GaGeSb in R-3m by r²SCAN+rVV10 -> elastic constant (C11) 108 GPa, elastic constant (C12) 36.1 GPa, elastic constant (C13) 27.2 GPa, elastic constant (C33) 131 GPa, elastic constant (C44) 30.4 GPa, elastic constant (C14) 3.1 GPa
La6Si2AsTe3 in C2/m by r²SCAN+rVV10 -> elastic constant (C44) 62.5 GPa, elastic constant (C55) 30.6 GPa, elastic constant (C66) 25.0 GPa, elastic constant (C15) 17.4 GPa, elastic constant (C25) -9.2 GPa, elastic constant (C35) -7.5 GPa
C17H14O3 in Cmc21 by r²SCAN+rVV10 -> elastic constant (C11) 34.4 GPa, elastic constant (C12) 6.5 GPa, elastic constant (C13) 2.4 GPa, elastic constant (C22) 20.6 GPa, elastic constant (C23) 11.5 GPa, elastic constant (C33) 17.0 GPa
DyMoO4Cl in C2/m by r2SCAN -> elastic constant (C44) 15.8 GPa, elastic constant (C55) 37.0 GPa, elastic constant (C66) 5.9 GPa, elastic constant (C15) 9.5 GPa, elastic constant (C25) -3.8 GPa, elastic constant (C35) -4.9 GPa
Au2P2Se6 in C2/m by r²SCAN+rVV10 -> elastic constant (C11) 44.7 GPa, elastic constant (C12) 17.1 GPa, elastic constant (C13) 6.2 GPa, elastic constant (C22) 111 GPa, elastic constant (C23) 17.3 GPa, elastic constant (C33) 29.9 GPa
SrPd2Si in Pmmn by r2SCAN -> elastic constant (C44) 17.3 GPa, elastic constant (C55) 5.5 GPa, elastic constant (C66) 37.5 GPa
ZrNbMo2 in P4/mmm by r2SCAN -> elastic constant (C11) 280 GPa, elastic constant (C12) 146 GPa, elastic constant (C13) 127 GPa, elastic constant (C33) 268 GPa, elastic constant (C44) 24.3 GPa, elastic constant (C66) 22.6 GPa
Zr4PdPt in Cmmm by r2SCAN -> elastic constant (C44) 67.8 GPa, elastic constant (C55) 64.3 GPa, elastic constant (C66) 67.6 GPa
KOH in P21/c by r2SCAN -> elastic constant (C11) 36.5 GPa, elastic constant (C12) 23.3 GPa, elastic constant (C13) 18.8 GPa, elastic constant (C22) 53.3 GPa, elastic constant (C23) 23.2 GPa, elastic constant (C33) 52.3 GPa
Ba2AuP2 in C2/m by r²SCAN+rVV10 -> elastic constant (C44) 34.1 GPa, elastic constant (C55) 37.7 GPa, elastic constant (C66) 22.2 GPa, elastic constant (C15) -8.8 GPa, elastic constant (C25) 1.2 GPa, elastic constant (C35) 1.6 GPa
La2SiP in Cmcm by r²SCAN+rVV10 -> elastic constant (C11) 135 GPa, elastic constant (C12) 50.8 GPa, elastic constant (C13) 57.7 GPa, elastic constant (C22) 118 GPa, elastic constant (C23) 29.8 GPa, elastic constant (C33) 132 GPa
Sc2PtCuAl4 in Amm2 by r2SCAN -> elastic constant (C11) 161 GPa, elastic constant (C12) 103 GPa, elastic constant (C13) 65.8 GPa, elastic constant (C22) 221 GPa, elastic constant (C23) 52.3 GPa, elastic constant (C33) 224 GPa
Zn2CoTa2O8 in C2/c by r²SCAN+U -> elastic constant (C44) 72.6 GPa, elastic constant (C55) 48.6 GPa, elastic constant (C66) 31.3 GPa, elastic constant (C15) -3.2 GPa, elastic constant (C25) -0.3 GPa, elastic constant (C35) -0.6 GPa
KMgBO3 in P213 by r2SCAN -> elastic constant (C11) 91.8 GPa, elastic constant (C12) 47.2 GPa, elastic constant (C44) 28.9 GPa
Sr16Mn8O29 in P1 by r²SCAN+U -> elastic constant (C44) 75.5 GPa, elastic constant (C55) 68.8 GPa, elastic constant (C66) 67.9 GPa, elastic constant (C14) 3.3 GPa, elastic constant (C15) 2.2 GPa, elastic constant (C16) -8.6 GPa
PtGeS3 in C2/m by r²SCAN+rVV10 -> elastic constant (C44) 17.0 GPa, elastic constant (C55) 7.4 GPa, elastic constant (C66) 5.3 GPa, elastic constant (C15) -1.4 GPa, elastic constant (C25) 0.9 GPa, elastic constant (C35) 4.1 GPa
Y5Cu4Zn in P4/mmm by r2SCAN -> elastic constant (C11) 119 GPa, elastic constant (C12) 50.0 GPa, elastic constant (C13) 51.0 GPa, elastic constant (C33) 114 GPa, elastic constant (C44) 38.5 GPa, elastic constant (C66) 39.8 GPa
SrLa3Al8 in R3m by r2SCAN -> elastic constant (C11) 127 GPa, elastic constant (C12) 32.6 GPa, elastic constant (C13) 35.5 GPa, elastic constant (C33) 126 GPa, elastic constant (C44) 48.8 GPa, elastic constant (C14) 3.6 GPa
La2PtCu3 in Fmmm by r2SCAN -> elastic constant (C11) 93.2 GPa, elastic constant (C12) 60.2 GPa, elastic constant (C13) 62.0 GPa, elastic constant (C22) 120 GPa, elastic constant (C23) 104 GPa, elastic constant (C33) 124 GPa
RbK2AgO2 in Pnnm by r2SCAN -> elastic constant (C11) 27.8 GPa, elastic constant (C12) 21.7 GPa, elastic constant (C13) 19.1 GPa, elastic constant (C22) 28.1 GPa, elastic constant (C23) 18.8 GPa, elastic constant (C33) 47.2 GPa
LaZr9O20 in P1 by r2SCAN -> elastic constant (C11) 269 GPa, elastic constant (C12) 146 GPa, elastic constant (C13) 158 GPa, elastic constant (C22) 358 GPa, elastic constant (C23) 137 GPa, elastic constant (C33) 329 GPa
Ti3V2B6 in Cmmm by r2SCAN -> elastic constant (C11) 595 GPa, elastic constant (C12) 79.4 GPa, elastic constant (C13) 119 GPa, elastic constant (C22) 559 GPa, elastic constant (C23) 131 GPa, elastic constant (C33) 454 GPa
Ca2PtCu3Ge4 in P-4m2 by r2SCAN -> elastic constant (C11) 130 GPa, elastic constant (C12) 52.6 GPa, elastic constant (C13) 82.5 GPa, elastic constant (C33) 147 GPa, elastic constant (C44) 28.0 GPa, elastic constant (C66) 26.2 GPa
Sc8Ru2Zn in Imm2 by r2SCAN -> elastic constant (C11) 110 GPa, elastic constant (C12) 61.2 GPa, elastic constant (C13) 62.0 GPa, elastic constant (C22) 125 GPa, elastic constant (C23) 65.2 GPa, elastic constant (C33) 130 GPa